First-principles data

Crystal & Space group & Theory & Result \\
\hline
CaBi2Te4 & No. 166 & r²SCAN+rVV10 & electron mass (in the ab plane) 0.17 m_e; electron mass (along c) 0.93 m_e \\
K2SiP2 & No. 72 & r²SCAN+rVV10 & electron mass (along c) 0.49 m_e; electron mass (along a) 0.78 m_e; electron mass (along b) 1.6 m_e \\
Sn(AsO4)F & No. 62 & r²SCAN & electron mass (along b) 0.31 m_e; electron mass (along c) 0.43 m_e; electron mass (along a) 0.44 m_e \\
C14H8Cl2O2 & No. 13 & r²SCAN+rVV10 & electron mass (at 2° from a) 3.3 m_e; electron mass (along b) 9.1 m_e \\
Ca5Ti2N6 & C2/c & r²SCAN & electron mass (along b) 0.41 m_e; electron mass (at 7° from a) 1.3 m_e; electron mass (at 7° from the normal to the ab plane) 1.9 m_e \\
Fe3(PO4)2(OH)2 & P21/c & r²SCAN+U & electron mass (along b) 12 m_e; electron mass (along a) 14 m_e \\
SbAsTe3 & Pnma & r²SCAN+rVV10 & electron mass (along b) 0.13 m_e; electron mass (along a) 0.39 m_e; electron mass (along c) 0.49 m_e \\
PbBiIO6 & No. 149 & r²SCAN & electron mass (in the ab plane) 0.54 m_e; electron mass (along c) 0.79 m_e \\
Na3RuO5 & No. 152 & r²SCAN & electron mass (in the ab plane) 26 m_e \\
SrB2Cl8 & No. 15 & r²SCAN+rVV10 & electron mass (along c) 1.9 m_e; electron mass (normal to the bc plane) 3.8 m_e; electron mass (along b) 4.5 m_e \\
Ba3(BO3)(PO4) & No. 186 & r²SCAN & electron mass (in the ab plane) 0.66 m_e; electron mass (along c) 0.82 m_e \\
Na2Mg2BiP & No. 99 & r²SCAN & electron mass (in the ab plane) 0.18 m_e; electron mass (along c) 0.25 m_e \\
RbPSeS2 & Immm & r²SCAN+rVV10 & electron mass (along c) 0.67 m_e; electron mass (along a) 0.73 m_e; electron mass (along b) 1.7 m_e \\
Li2HPO4 & Pmn21 & r²SCAN & electron mass (along c) 0.54 m_e; electron mass (along a) 0.56 m_e; electron mass (along b) 0.63 m_e \\
K2MnHf3S8 & No. 160 & r²SCAN+rVV10 & electron mass (in the ab plane) 0.66 m_e; electron mass (along c) 10 m_e \\
CaPtV2O8 & No. 164 & r²SCAN & electron mass (in the ab plane) 1.8 m_e; electron mass (along c) 38 m_e \\
Hf2ON2 & No. 1 & r²SCAN & electron mass (at 12° from [111]) 0.62 m_e; electron mass (at 6° from [01−1]) 0.64 m_e; electron mass (at 9° from a) 0.68 m_e \\
Li4Mn3Fe3Sb2O16 & No. 1 & r²SCAN+U & electron mass (at 11° from the normal to the bc plane) 2.6 m_e; electron mass (at 10° from b) 5.8 m_e; electron mass (at 3° from the normal to the ab plane) 39 m_e \\
Cu2MgSiSe2S2 & No. 42 & r²SCAN & electron mass (along a) 0.24 m_e; electron mass (along b) 0.25 m_e; electron mass (along c) 0.26 m_e \\
SrGeRuO6 & No. 163 & r²SCAN & electron mass (in the ab plane) 10 m_e; electron mass (along c) 33 m_e \\
Rb2LiRhCl6 & No. 164 & r²SCAN+rVV10 & electron mass (in the ab plane) 1.2 m_e; electron mass (along c) 13 m_e \\
SrMgUO5 & No. 15 & r²SCAN & electron mass (along c) 46 m_e \\
CsPbScI6 & No. 149 & r²SCAN+rVV10 & electron mass (in the ab plane) 26 m_e; electron mass (along c) 22 m_e \\
C5H6O4S3 & No. 15 & r²SCAN+rVV10 & electron mass (along b) 1.4 m_e; electron mass (along c) 2.7 m_e \\
KLiTiTe3 & P21/m & r²SCAN+rVV10 & electron mass (along b) 0.46 m_e; electron mass (along a) 1.4 m_e; electron mass (normal to the ab plane) 28 m_e \\
NaSCN & No. 62 & r²SCAN & electron mass (along c) 0.71 m_e; electron mass (along b) 2.1 m_e; electron mass (along a) 6.3 m_e \\
AgF & No. 193 & r²SCAN & electron mass (in the ab plane) 0.75 m_e; electron mass (along c) 1.2 m_e \\
CdSbSe2Cl & C2/m & r²SCAN+rVV10 & electron mass (along b) 0.15 m_e; electron mass (along c) 0.40 m_e; electron mass (normal to the bc plane) 0.96 m_e \\
Rb3Cd2MnBr9 & P-3m1 & r²SCAN+U+rVV10 & electron mass (in the ab plane) 0.23 m_e; electron mass (along c) 0.25 m_e \\
K3PmY2Te6 & C2/m & r²SCAN+rVV10 & electron mass (along b) 0.43 m_e; electron mass (along a) 0.43 m_e; electron mass (normal to the ab plane) 0.74 m_e \\
GeS2 & No. 137 & r²SCAN+rVV10 & electron mass (in the ab plane) 0.23 m_e; electron mass (along c) 0.33 m_e \\
K2AgVCl6 & C2/m & r²SCAN+U+rVV10 & electron mass (along b) 2.8 m_e; electron mass (along a) 37 m_e \\